Simulation summary

ordered CaTe$_{0.75}$S$_{0.25}$ in P4/mmm, #123
functional: r2SCAN+rVV10
formation energy: -2.00 eV/atom

Mg$_{3}$O$_{6}$Te in R$\bar{3}$, #148
functional: HSE06
computed lowest direct bandgap: 5.34 eV

Gd2S3-type Y2O3 in Pnma
functional: r²SCAN
formation energy: -3.77 eV/atom
measured: Y2O3 (Ia-3): formation enthalpy = -1906 kJ/mol (298 K)

L21 Au$_{2}$HfIn(110)
functional: PBEsol
electron work function: 4.64 eV

KLaO$_{6}$SrW in P4$_{2}$/nnm, #134
functional: r²SCAN
D$_{calc}$: 5.98 g/cm³
E$_{compound}$ − E$_{competing}$ phases: 56 meV atom⁻¹
cohesive energy of the solid: 6.04 eV/atom

AsNi$_{6}$Si(111) in Cmcm, #63, NSP calculation
functional: r²SCAN
surface formation energy: 1.67 J m-2

ordered Hf$_{0.5}$Zr$_{0.5}$Pt$_{3}$ in P4/mmm, #123
functional: r²SCAN
r.m.s. velocity on the Fermi surface: 7.14 10⁵ m/s
intraband plasma frequency for a-axis polarisation: 2.20 eV
b-axis plasma energy ħω_p: 2.20 eV
plasma frequency for light polarized along c: 2.21 eV

ferroelectric LiNbO3 in R3c
functional: r2SCANh
ε$_{∞}$: 4.63
wavenumber of the lowest optical phonon at the Γ point: 159 cm-1
maximum zone-center phonon frequency with LO-TO splitting: 907 cm-1
measured: electronic permittivity = 4.5 (single crystal, at 1060 nm, square of refractive index at 1.06 um)

CaO$_{3}$Sn in I4/mcm, #140
functional: r²SCAN
computed lowest direct bandgap: 3.11 eV

RbTe in P6$_{3}$/mmc, #194
functional: r2SCAN+rVV10
V/N: 45.3 Å³/atom

Ba$_{3}$Mo$_{2}$O$_{9}$ in R$\bar{3}$c, #167
functional: HSE06
ε$_{∞}$: 3.87
wavenumber of the lowest optical phonon at the Γ point: 51 cm-1
maximum zone-center phonon frequency with LO-TO splitting: 877 cm-1

CaLaMnNbO$_{6}$ in Pc, #7
functional: r²SCAN
G-modulus: 64 GPa
Young's modulus: 169 GPa